First-principles data

| Compound | Symmetry | Case | Functional | Remark | Result |
|---|---|---|---|---|---|
| O3-NaScO2 | R-3m | uniaxially strained by +1.2% along [0001] | PBE | without LO-TO splitting | highest optical phonon frequency at Γ 514 cm^-1 |
| Ge1 Pt1 Ti1 | F-43m | cell parameters taken from HfPtGe | HSE06 | - | computed minimum direct band gap 2.245 eV |
| Nb1 Ru2 Ta1 | P4/mmm | - | PET-MAD-S 1.6 (machine-learned potential) | doubtful: it relaxed to a cell whose proportions differ from the given one's by over 8% | B0 203 GPa |
| Te | C2/m | - | PBEsol+SOC | doubtful: the k-mesh, or the interpolation on it, may be too coarse | DOS near EF (about ±0.4 eV) 0.486 states/eV per atom |
| As1 Cu1 N2 | I-42d | cell parameters taken from CuPN2 | r2SCAN+rVV10 | - | computed band-gap energy 1.07 eV |
| Cd1 Se2 Zn1 | R3m | - | Stillinger-Weber (force field) | - | C44 24.53 GPa; ν_VRH 0.286; vL (polycrystal) 4.248 km/s; polycrystalline shear wave velocity 2.325 km/s; θD from the mean sound velocity 263.7 K |
| Co1 Ni1 Pt2 | Pmmm | (001)-plane biaxial strain: -1.5% | SevenNet-l3i5 (machine-learned potential) | - | atomic volume 13.2 Å³ per atom |
| O10 Ta3 V1 | Cm | - | PET-MAD-S 1.6 (machine-learned potential) | without LO-TO splitting | highest optical phonon frequency at Γ 1060 cm^-1 |